Simulation summary

According to r²SCANh, TlSH (space group Cmcm) has a net moment of 0.00 μB per atom.
At the r²SCAN+rVV10 level, Ba2Ag2PdS4 (space group C2/m, no. 12) shows a net moment of 0.00 μB per atom.
According to r²SCAN+D3, SbOCl4 (space group P1, no. 1) has a net moment of 0.00 μB per atom.
According to r2SCAN meta-GGA, Zr2Pd2In (space group P4_2/mnm, no. 136) has a net moment of 0.00 μB per atom.
According to r²SCAN+U, Th3As4 (space group I-43d, no. 220) has a net moment of 0.00 μB per atom.
According to r2SCAN meta-GGA, CeCoCu (space group Pnma, no. 62) has a net moment of 0.00 μB per atom.
According to r2SCAN meta-GGA, CaAu2 (space group Imma, no. 74) has a net moment of 0.00 μB per atom.
At the DFT (PBE) level, W4Co4B3 (space group Pm) shows a net moment of 0.00 μB per atom.
At the r2SCAN meta-GGA level, Lu2CuCoO6 (space group P21/c) shows a net moment of 0.20 μB per atom.
At the r²SCAN+rVV10 level, BiMgO2I (space group P4mm, no. 99) shows a net moment of 0.00 μB per atom.
At the r²SCAN+rVV10 level, K3AsTe4 (space group Pnma, no. 62) shows a net moment of 0.00 μB per atom.
At the r2SCAN meta-GGA level, CaZn(CO3)2 (space group R32, no. 155) shows a net moment of 0.00 μB per atom.